Computed values

## CuO (space group Cmce)
rev-vdW-DF2 results
ΔE (vs. P4/nmm phase): -32.74 meV/atom

## rhombohedral yttrium oxide fluoride, initial space group C2/m
DFT (r2SCAN) results
ΔE (vs. P4/nmm phase): -16.89 meV/atom

## tungsten(VI) sulfide (space group P-421m)
rev-vdW-DF2 results
remark: doubtful: it includes the strain energy of another functional's geometry
ΔE (vs. P4/nmm phase): -128.0 meV/atom

## indium monobismuthide (space group R-3m)
DFT (r2SCAN) results
remark: doubtful: it includes the strain energy of another functional's geometry
ΔE (vs. P4/nmm phase): 137.5 meV/atom

## NiFe (space group P4/nmm), started as Cmme
DFT (LDA) results
remark: doubtful: it includes the strain energy of another functional's geometry
ΔE (vs. P4/nmm phase): 0.36 meV/atom

## Cd2SeTe (space group R-3m)
DFT (LDA) results
remark: doubtful: it includes the strain energy of another functional's geometry
ΔE (vs. P4/nmm phase): -6.28 meV/atom